DFT results

HfSSe (P-3m1), sheet, 2 layers by PET-OMat-S+D3(BJ) (machine-learned potential) -> cleavage energy 0.4 J/m²
ordered Sc0.5In0.5N(110) surface (No. 123), 6.8 Å thick layer by DFT (PBE) -> surface energy 0.9 J/m²
W3Zr2Si4 (No. 12) by DFT (PBE) (remark: doubtful: it includes the strain energy of another functional's geometry) -> E_f 0.0 eV atom⁻¹
CoCuSi2(010) surface (No. 26), 17.3 Å thick layer by DFT (PBE) -> vacuum work function 4.0 eV
CrB (Cmcm) by WC -> density of states within about 0.2 eV of the Fermi energy 0.682 states/eV per atom, ⟨vF⟩ 3.351 10⁵ m/s
ordered Hf0.5Zr0.5O2 (No. 14) by DFT (r2SCAN) (remark: doubtful: it includes the strain energy of another functional's geometry) -> E_f -3.8 eV atom⁻¹
In2SeS (P-3m1) by PBE+D3(BJ) -> calculated Eg 0.6 eV
CaSrF4 (R-3m), (11-20) surface, 7.9 Å film by HSE06@PBE -> VBM depth below vacuum 8.5 eV
alpha-beryllium oxide(10-10) surface, 7.0 Å thick layer by DFT (PBEsol) -> VBM depth below vacuum 7.1 eV
ordered WS1.5Se0.5 (No. 156) by hybrid DFT (HSE06) -> calculated widest gap in the density of states around EF 1.400 eV, calculated energy of the lowest unoccupied state relative to the highest occupied state 1.400 eV
TiSiO4 (titanium orthosilicate) (No. 65) by DFT (PBE) -> volume 9 Å³/atom
TiNiSi2(001) surface (No. 59), 9.7 Å thick layer by DFT (r2SCAN) -> vacuum work function 3.6 eV
half-Heusler LiCdAs (F-43m), (110) surface, 4.5 Å film by DFT (PBEsol) (remark: doubtful: it includes the strain energy of another functional's geometry) -> surface energy 0.6 J/m²
TaMoTeSe3, isolated sheet by WC (remark: doubtful) -> density of states within about 0.4 eV of the Fermi energy 0.538 states/eV per atom
HfSn2Se6 (No. 12) by PBE+D3(BJ) (remark: doubtful: the gap is so narrow that the bands may be crossed or inverted) -> calculated Eg 0.1 eV
MoTaO4 (No. 113) by CHGNet 0.3.0 (machine-learned potential) (remark: doubtful: it relaxed to a cell whose proportions differ from the given one's by over 8%) -> volume 12 Å³/atom
CdO (cadmium oxide) (No. 225), (001) surface, 11.7 Å thick layer by DFT (PBEsol) -> surface energy 0.7 J/m² [measured: CdO (Fm-3m): mean surface energy 0.5 J/m² (rough surface enthalpy from heat of dissolution of powder, heat of solution calorimetry)]
ordered Hg0.25Zn0.75Se (No. 8) by revPBE -> calculated Eg 0.6 eV
GeBi2Te4 (No. 166), isolated sheet, 2L by rev-vdW-DF2 -> calculated Eg 0.6 eV [measured: bulk GeBi2Te4 (R-3m): band gap 0.18 eV]
HfZr7N8 (C2/m), Nb substituting for Zr (site 2 of 4), 1 in 14 by DFT (r2SCAN) -> substitutional energy 1.5 eV
ZnSiBi2 (R3m) by PET-MAD-S 1.6 (machine-learned potential) -> E_f 0.2 eV atom⁻¹
TaAl (R-3m), neutral Al vacancy, 32-atom cell by DFT (PBE) -> mean outward NN displacement Δr around the defect -0.007 Å, maximum atomic displacement in the host lattice 0.033 Å
Ga3PAsSb(11-20) surface (No. 156), 6.2 Å thick layer by DFT-LDA (remark: doubtful: it includes the strain energy of another functional's geometry) -> surface energy 0.8 J/m²
BaPtSi3 (I4mm), (100) surface, 8.8 Å film by AM05 -> density of states within about 0.2 eV of the Fermi energy 0.411 states/eV per atom
Li6SbBi (No. 166), tellurium dopant on a bismuth site, biaxially strained by -0.5% in the (0001) plane ({111} in cubic notation), substituted fraction 1/4 by DFT (PBEsol) (remark: doubtful) -> substitutional energy -0.2 eV
B2 LuAu (Pm-3m), neutral Lu-on-Au antisite, 32-atom cell, Au-rich by DFT (PBE) -> ΔEf 4.3 eV
Ni2InBi(100) surface (No. 31), 8.1 Å thick layer by PW91 -> density of states within about 0.2 eV of the Fermi energy 0.672 states/eV per atom
ordered W0.5Mo0.5N (No. 44), neutral tungsten antisite on the molybdenum site, 32 atoms per supercell by DFT (PBE) -> density of states within about 0.4 eV of the Fermi energy 0.546 states/eV per atom
TiGeO4 (Cmmm), (010) surface, 6.5 Å film by DFT (PBEsol) -> CBM depth below vacuum 6.2 eV
TaWGeSi3 (Amm2), Sb substituting for Si (next to 5 Si, 2 Ta and 3 W), 1 in 18 by DFT (PBEsol) -> density of states within about 0.4 eV of the Fermi energy 0.265 states/eV per atom
ordered W0.4Mo0.6S0.6Se1.4 (No. 8), isolated sheet, 1 ML by r2SCAN+D3(BJ) -> E_f -0.7 eV atom⁻¹
ordered Na0.5Li0.5S (No. 156), neutral lithium vacancy (site 2 of 4), 48 atoms per supercell by DFT (PBE) (remark: doubtful: the moment doesn't fit the electron count, so bands are partly filled on this k-mesh) -> net spin magnetization integrated over the cell 0.802 μ_B, maximum spin magnetic moment on a single atom 0.049 μ_B